DFT results

MoCl5 adsorbed on the CH3-precovered Si-terminated Mo3Si(110) surface (5.9 CH3/nm²), 1.35 nm² surface supercell; rev-vdW-DF2 (remark: the layer rearranges into a higher form than its reference, and a lower one may exist); minimum bond length from adsorbed-species molybdenum to surface silicon 2.38 angstrom; minimum Mo(ads)-Mo(surf) bond distance 2.94 angstrom; minimum bond length from adsorbed-species chlorine to surface molybdenum 2.43 angstrom; minimum bond length from adsorbed-species chlorine to surface silicon 2.58 angstrom; maximum Mo–Cl bond distance in the adsorbate 2.43 angstrom
Mo(PF3)2* on Si-terminated Mo5Si3(110); rev-vdW-DF2; minimum bond length from adsorbed-species molybdenum to surface silicon 2.39 angstrom; minimum Mo(ads)-Mo(surf) bond distance 3.06 angstrom; Mo-P bond length of the adsorbed species 2.37 angstrom; maximum F–P bond distance in the adsorbate 1.59 angstrom